Computed values

Within r2SCAN meta-GGA, an O atom (neighbours Ga at 1.84 Å (which has 4 O), Ga at 1.89 Å (4 O), In at 2.31 Å (4 O); 3.07 Å from the defect) at an O vacancy (charge +1; the missing O was bonded to 2 In, 1 Ga and 1 Zn; nearest metals Ga at 1.9 Å, Zn at 2.4 Å, In at 2.7 Å, In at 2.8 Å and Zn at 3.4 Å) in underdense amorphous InGaZnO$_4$ of density 4.75 g/cm³ (remark: a learned potential made the glass; this form is never the stable one in HSE06) is found to have a net s spin on the atom (in its PAW sphere) of 0.007 electrons and a net p spin on the atom (in its PAW sphere) of 0.076 electrons.